Crystal, Case, Method, Remark, Activation barrier [eV], Reverse barrier (from the adsorbed products) [eV], "Overall barrier (largest rise from any state to a later one, desorption included) [eV]"
amorphous SiO2 with 4.1 OH per nm², "reaction O-H* + O-Hf(NEt2)3* → (O)2Hf(NEt2)2* + HNEt2 (later ligand exchange; following O-H* + Hf(NEt2)4 → O-Hf(NEt2)3* + HNEt2; the grafted Hf is bonded to one O of the surface), 1.45 nm² cell", r²SCAN+rVV10, this method missed its lab check on barriers; may be largely strain; one patch of a glass that a learned potential made, 0.12, 0.78, 0.59